Simulation summary

Compound, Symmetry, System, Functional, Remark, Result
β-gallium(III) oxide, -, "point defect Znᵢ, q = +2, without scattering by free carriers, defect density 1e20 cm^-3, b < c < a setting", PBEsol (partly with r2SCAN force constants) + T-matrix and Boltzmann transport, the same calculation in r2SCAN missed its lab check on dopants that give free carriers; the defect's scattering is probably a little low, lattice contribution to the thermal conductivity parallel to a at 300 K 9.47 W/mK; b-axis lattice thermal conductivity κ_lat at 300 K 14.7 W/mK; lattice contribution to the thermal conductivity normal to both the a and b axes at 300 K 12.6 W/mK
aluminum antimonide, "F4̄3m, #216", "point defect S_Sb, charge +1, defect conc. 1E20 cm-3, w/o free-carrier scattering", r2SCAN + T-matrix and Boltzmann transport, this method missed its lab check on dopants that give free carriers, κ_lat at 300 K with the defects modeled as pure mass disorder 34.0 W/mK